DFT results

At the HSE level, a neutral H_i center in ZrCuGaGe in P4/nmm, no. 129 (32-site supercell, all Δμ = 0 relative to the elemental phases) (remark: doubtful: it includes the strain energy of another functional's geometry) shows a ΔEf of 0.19 eV.
At the GAM level, a neutral Ge vacancy (3-fold site) in a sheet of Ge2O3 (30-atom cell, Ge-rich) shows a ΔEf of 3.36 eV.
At the BEEF-vdW level, a neutral V_Sn center in AgCu2SnSe4 in I-42m, no. 121 (32-site supercell, all Δμ = 0 relative to the elemental phases) (remark: doubtful: it includes the strain energy of another functional's geometry) shows a ΔEf of 2.64 eV.
According to r²SCAN, a neutral V_O center (next to 1 Ga, 1 Mn and 1 Sb) in MnGa2SbO8 in Cmmm, no. 65 (24-site supercell, all Δμ = 0 relative to the elemental phases) (remark: doubtful) has a ΔEf of 1.00 eV.
At the HSE level, a neutral V_As center (site 3 of 5) in Al7P2As5 in Cm, no. 8 (42-site supercell, all Δμ = 0 relative to the elemental phases) (remark: doubtful: it includes the strain energy of another functional's geometry) shows a ΔEf of 4.46 eV.
According to HSE, a neutral Cu_Pd center in MgY3Pd2CuAl2 in Amm2, no. 38 (36-site supercell, all Δμ = 0 relative to the elemental phases) (remark: doubtful: it includes the strain energy of another functional's geometry) has a ΔEf of 1.61 eV.
At the HSE level, a neutral Sb vacancy in Th3Sb4 in I-43d (28-atom cell, Sb-rich) (remark: doubtful: it includes the strain energy of another functional's geometry) shows a ΔEf of 3.03 eV.
According to HSE, a neutral V_Co center (14-fold site) in MnCo3Ga2 in Cmmm, no. 65 (24-site supercell, all Δμ = 0 relative to the elemental phases) (remark: doubtful: it includes the strain energy of another functional's geometry) has a ΔEf of 0.34 eV.
According to GGA-PBEsol, a neutral S vacancy (site 1 of 2) in TiP2S6 in R3 (36-atom cell, from the pure elements) (remark: doubtful: it includes the strain energy of another functional's geometry) has a ΔEf of 1.29 eV.
According to MS-PBEl, a neutral Sb_P center (next to 6 Ti) in ZrTi3Sb2P2 in P3m1, no. 156 (32-site supercell, all Δμ = 0 relative to the elemental phases) (remark: doubtful: it includes the strain energy of another functional's geometry) has a ΔEf of 2.10 eV.
At the rVV10 level, a neutral Ga_Ni center (site 2 of 2) in Ni2GaS3 in Cc, no. 9 (36-site supercell, all Δμ = 0 relative to the elemental phases) (remark: doubtful: it includes the strain energy of another functional's geometry) shows a ΔEf of -0.13 eV.
According to SCAN+rVV10, a neutral V_Ba center in BaAgGa3 in I4mm, no. 107 (25-site supercell, all Δμ = 0 relative to the elemental phases) (remark: doubtful: it includes the strain energy of another functional's geometry) has a ΔEf of 3.86 eV.
According to r²SCAN, a neutral Hf_Mg center in MgHfPd2 in P63/mmc, no. 194 (32-site supercell, all Δμ = 0 relative to the elemental phases) has a ΔEf of 0.42 eV.
According to r²SCAN, a neutral V_Cu center in RuCo2CuAl4 in R-3m, no. 166 (32-site supercell, all Δμ = 0 relative to the elemental phases) has a ΔEf of 0.42 eV.
According to LDA, a neutral Mn-on-Te antisite (6-fold site) in BaCaMnTe3 in Cmcm (36-atom cell, from the pure elements) (remark: not the ground state; doubtful: it includes the strain energy of another functional's geometry) has a ΔEf of 7.04 eV.
According to optB88-vdW, a neutral Se_S center (site 1 of 5) in CdZn5S5Se in Cm, no. 8 (36-site supercell, all Δμ = 0 relative to the elemental phases) (remark: doubtful: it includes the strain energy of another functional's geometry) has a ΔEf of 0.60 eV.